DFT results

(101) surface of α-cristobalite SiO2 with 4.9 Q³ silanols/nm², band of the bend of OH bonded to La (one mode per cell) at the reacting site before the step La-O-H* + Hf(NMe2)4 → La-O-Hf(NMe2)3* + HNMe2 (earlier: LaCp3 binds at O-H and loses Cp as CpH, then H2O replaces the grafted group's Cp with OH, releasing CpH (twice)), 1.6 nm² cell by rev-vdW-DF2 (remark: such values missed their lab check in r2SCAN+rVV10; other bonds also changed, which the equation doesn't show; less sure, as it couples to atoms that were held) -> harmonic normal-mode frequency 429 cm-1
wurtzite GaN in P63mc, P on N's site next to interstitial Ga, charge +3, Cs symmetry, local vibrational mode: the 3rd highest of 3, in a phonon gap by HSE06 at r2SCAN's lattice (remark: its lab check passed, but had no case like this) -> mode frequency (harmonic) 413 cm-1
bare Ir(111), band of the antisymmetric C-H stretch of CH2 bonded to C and Zn (mixed with the antisymmetric C-H stretch of CH3 bonded to C; one mode per cell) at the reacting site after the step ZnEt2 → ZnEt* + Et*, 1.0 nm² cell by rev-vdW-DF2 (remark: such values missed their lab check in r2SCAN+rVV10; the product may have lower forms) -> harmonic normal-mode frequency 2999 cm-1
amorphous InGaZnO4 slab bearing 6.9 OH per square nanometer of surface, band of the antisymmetric C-H stretch of CH3 bonded to N (the higher in wavenumber of 2 such; 2 modes per cell) at the reacting site before the step O-H* + O-SiMe2(NMe2)* → (O)2SiMe2* + HNMe2 (earlier: SiMe2(NMe2)2 binds at O-H and loses NMe2 as HNMe2), 1.2 nm² cell by GGA-PBEsol (remark: such values missed their lab check in r2SCAN+rVV10; one small patch, and a learned potential made the glass) -> harmonic vibrational frequency (intensity-weighted average) 3032 cm-1
bare ruthenium (0001) substrate, band of the twist of CH2 bonded to N and Ru (mixed with the rock of CH2 bonded to N and Ru; rock of CH3 bonded to N; one mode per cell) at the reacting site after the step NMe2* → MeN=CH2* + H* (earlier: NMe2 is adsorbed alone), 1.0 nm² cell by r2SCAN+rVV10 (remark: such values missed their lab check in r2SCAN+rVV10; the product may have lower forms) -> harmonic normal-mode frequency 1150 cm-1, ν̃_harm with H replaced by ²H 915 cm-1
4H-SiC, Mg_Si defect, 4H polytype, charge -1, nearly C3v symmetry, local vibrational mode: the highest of 4, mostly of atoms other than the defect's Mg, in a phonon gap by r²SCAN (remark: its lab check passed, but had no case like this) -> mode frequency (harmonic) 706 cm-1, harmonic vibrational frequency (96-site supercell, single k-point) 704 cm-1, vibrational frequency in the harmonic approximation with magnesium-26 rather than magnesium-24 in the defect center 704 cm-1, harmonic vibrational frequency with carbon-13 substituted for carbon-12 at a neighbouring site 2.08 Å from the defect's magnesium atom 689 cm-1
(2×1) Si(001) with H termination everywhere else, gain peak (mostly the symmetric C-H stretch of CH3 bonded to Si) in the infrared difference spectrum (after less before, reacting groups only, field normal to the surface, 20 cm-1 line width) of the step SiH3CH3(g) → SiH3* + CH3* (at the two atoms of one dimer (bare Si and bare Si)), 2.4 nm² cell by r2SCAN+rVV10 (remark: the product may have lower forms) -> harmonic normal-mode frequency 3022 cm-1
bare molybdenum (110) substrate, band of the wag of NH2 bonded to Mo and N (one mode per cell) at the reacting site after the step N2H4 → NHNH2* + H* (N2H4 dissociates at a bond to H), 1.1 nm² cell by GGA-PBEsol (remark: such values missed their lab check in r2SCAN+rVV10; the product may have lower forms) -> harmonic normal-mode frequency 1033 cm-1
hydroxylated α-Al2O3(0001) (15.3 bridging OH/nm²), band of the O-H stretch of hydrogen-bonded OH bonded to three Al (one mode per cell) at the reacting site after the step O-SiMe3* + Al2Me6 → O-Al2Me5* + SiMe4 (earlier: SiMe3(NMe2) binds at O-H and loses NMe2 as HNMe2), 1.4 nm² cell by GGA-PBEsol (remark: such values missed their lab check in r2SCAN+rVV10; the product may have lower forms) -> harmonic normal-mode frequency 2950 cm-1